DFT results

- La2InGe [Amm2], neutral La vacancy (next to 4 Ge and 3 In), 28 atoms per supercell, pure elements as reference: r2SCAN+SOC (remark: doubtful: it includes the strain energy of another functional's geometry) defect formation energy 2.89 eV
- KCu2TaSe4 [Pm], neutral Ta-on-Cu antisite (site 2 of 2), 32 atoms per supercell, pure elements as reference: r2SCAN+SOC (remark: doubtful: it includes the strain energy of another functional's geometry) defect formation energy 1.38 eV
- Cs2AsTe3 [P2_1/c], neutral Cs self-interstitial, 24 atoms per supercell, pure elements as reference: PBEsol defect formation energy -0.20 eV
- MoOBr4 [I4], neutral Br self-interstitial, 30 atoms per supercell, pure elements as reference: r2SCAN+rVV10 defect formation energy 0.97 eV
- FeCoPt2 [I4/mmm], neutral Fe vacancy, 32-atom cell, from the pure elements: SOGGA11 (remark: doubtful: it includes the strain energy of another functional's geometry) defect formation energy 2.02 eV
- InGa5As3Sb3 [Pmm2], neutral Ga vacancy (site 3 of 5), 24 atoms per supercell, pure elements as reference: LDA (remark: doubtful: it includes the strain energy of another functional's geometry) defect formation energy 2.12 eV
- La3RhPt2Sn3 [P31m], neutral Pt self-interstitial, 27 atoms per supercell, pure elements as reference: PET-OMAD-S (machine-learned potential) defect formation energy 1.46 eV
- Ga4TeSeS2, neutral Ga vacancy (next to 1 Ga, 2 S and 1 Se) in a sheet, 32 atoms per supercell, pure elements as reference: PBEsol defect formation energy 2.68 eV
- KMg4Bi3 [P4/mmm], neutral Mg self-interstitial, 32 atoms per supercell, pure elements as reference: HSE06 (remark: doubtful: it includes the strain energy of another functional's geometry) defect formation energy 1.50 eV
- Li2HOCl [P4mm], neutral H vacancy, 40-atom cell, from the pure elements: HSE06+D3(BJ) (remark: doubtful: it includes the strain energy of another functional's geometry) defect formation energy 2.90 eV
- RhCuAl2 [Fm-3m], neutral Rh vacancy, 32-atom cell, from the pure elements: PBEsol defect formation energy 2.12 eV
- ZnInGeN3 [P2_1], neutral Zn vacancy, 36 atoms per supercell, pure elements as reference: HSE06 (remark: doubtful: it includes the strain energy of another functional's geometry) defect formation energy 5.16 eV
- CaVB4 [P6/mmm], neutral B vacancy, 24 atoms per supercell, pure elements as reference: revTPSS (remark: doubtful: it includes the strain energy of another functional's geometry) defect formation energy 3.03 eV
- Si6Ge5Sn [P-4m2], neutral H interstitial, 24-atom cell, from the pure elements: MACE-MPA-0 (machine-learned potential) defect formation energy 0.85 eV
- Mg7In4Sn [P-3m1], neutral Mg-on-In antisite (site 1 of 2), 48 atoms per supercell, pure elements as reference: HSE06 (remark: doubtful: it includes the strain energy of another functional's geometry) defect formation energy 0.26 eV
- Hf5S5Se3Te2 [Cm], neutral Se-on-Te antisite (site 1 of 2), 30 atoms per supercell, pure elements as reference: optB88-vdW (remark: doubtful: it includes the strain energy of another functional's geometry) defect formation energy -0.96 eV